Calculated properties

r²SCAN+U+rVV10 run on Na2MnInCl6 [R3] finished: formation enthalpy = -1.6 eV per atom
r²SCAN+rVV10 run on PaHI2 [P6_3/mmc, hexagonal] finished: formation enthalpy = -1.0 eV per atom
r2SCAN run on AgIn2Ga2 [P4/mbm] finished: formation enthalpy = 0.1 eV per atom
r2SCAN run on Gd3WB7 [Cmcm, orthorhombic] finished: formation enthalpy = -0.6 eV per atom
r²SCAN+U run on CuCrSbO6 [P4_2nm, tetragonal] finished: formation enthalpy = -1.5 eV per atom
r2SCAN run on Na2As3 [Fmmm] finished: formation enthalpy = -0.4 eV per atom
r2SCAN run on Sc8CO4N3 [R-3m, rhombohedral] finished: formation enthalpy = -2.6 eV per atom
r²SCAN+rVV10 run on C14H15NO5 [P1, triclinic] finished: formation enthalpy = -0.4 eV per atom
r2SCAN run on AgBi3O4Cl2 [Amm2, orthorhombic] finished: formation enthalpy = -1.2 eV per atom
r2SCAN run on Fe5Co6Ga [Immm, orthorhombic] finished: formation enthalpy = -0.2 eV per atom
r2SCAN run on Ir3Zn [Imm2] finished: formation enthalpy = -0.1 eV per atom
r2SCAN run on Mg3ZrIr4 [P4/mmm, tetragonal] finished: formation enthalpy = -0.6 eV per atom
r²SCAN+rVV10 run on Nb3SI6Br [P3m1, trigonal] finished: formation enthalpy = -0.8 eV per atom
r2SCAN run on LaGdS2 [R-3m, rhombohedral] finished: formation enthalpy = -2.3 eV per atom
r2SCAN run on SrZrPd2 [P4/mmm, tetragonal] finished: formation enthalpy = -0.6 eV per atom
r²SCAN+rVV10 run on BaZnBi3 [Pmn21] finished: formation enthalpy = -0.4 eV per atom